{"compound": "SbSeCl", "space_group": "R3̄m", "system": "substitutional Sn impurity at the Sb site, 1 out of 8", "method": "r2SCAN+D3(BJ)", "substitution energy [eV]": -0.25}
{"compound": "Sr5N2SeS", "space_group": "Cm", "method": "PET-MAD-S 1.6 (machine-learned potential)", "shear modulus (Hill average) [GPa]": 26.41, "Young's modulus (Hill average) [GPa]": 67.22, "highest zone-centre vibration of the computed cell [cm⁻¹]": 369.8, "energy of mixing from Sr5N2S2 and Sr5N2Se2 in the C2/m structure [meV/atom]": 2.701, "Poisson's ratio (Hill average)": 0.272, "longitudinal speed of sound in a polycrystal [km/s]": 4.529}